HSE06 predicts that Cd2Hg2ZnS5 (R3m) (+1.5% biaxial strain in the (0001) plane, other dimensions held) has a lowest optical phonon at the zone centre (negative if imaginary) of 25.05 cm⁻¹. LDA predicts that Ga2AlBP4 (#38) has a volume of 17.7 Å³ per atom. r2SCAN gives Nb8Cu (I4/mmm) a lowest optical phonon at the zone centre (negative if imaginary) of 112.0 cm⁻¹. r2SCAN gives CdSnAsSb (Cm) a density of states within about 0.4 eV of the Fermi level of 0.073 states/eV per atom. HSE12s predicts that rock-salt ScSe (+2% isotropic strain within the (001) plane) has a lowest optical phonon at the zone centre (negative if imaginary) of 218.4 cm⁻¹. PBEsol predicts that PbSn2Se3 (#164) (remark: without LO-TO splitting) has a highest zone-center phonon frequency of 157 cm⁻¹. PBEsol gives Er3Sb2Te (#164) a formation energy of -1.27 eV per atom. r2SCAN-L predicts that PtIrSi (P4/nmm) has a volume of 15.3 Å³ per atom.